- MgCd3HgSeTe4 (P1): PBEsol electron band mass 0.06 m0
- GaAl2As3 (Pmn21): r²SCAN (remark: doubtful) electron band mass 0.33 m0
- Cs2RbKCd4P4 (C2/m): PBEsol electron band mass 0.04 m0
- RbPbTlBr6 (P312): r²SCAN electron band mass 1.09 m0
- Mg2NiPdO6 (R3): HSE06 (remark: doubtful) electron band mass 3.73 m0
- Cs4CrTe4 (I-42m): BEEF-vdW (remark: doubtful) electron band mass 1.68 m0
- Al2SiSe (I-42d): LDA electron band mass 0.34 m0
- KGaSe2 (C2/c): LDA electron band mass 0.23 m0
- In2AlGaS3Se, isolated sheet: LDA electron band mass 0.23 m0
- Hf2PtS6 (C2/m): rev-vdW-DF2 electron band mass 1.13 m0
- Na5Cl4Br (C2/m): r²SCAN electron band mass 0.39 m0
- Ca3V2O8 (C2/m): SCAN electron band mass 2.11 m0
- CdGa4P4Se (Cm): r²SCAN electron band mass 0.15 m0
- KGeTe3 (P-1): r2SCAN+rVV10 electron band mass 0.57 m0
- SrCa3Cd4P6 (Cm): PBEsol electron band mass 0.24 m0
- ZnTe (R-3m), isolated sheet, 1 layer thick: LDA electron band mass 0.10 m0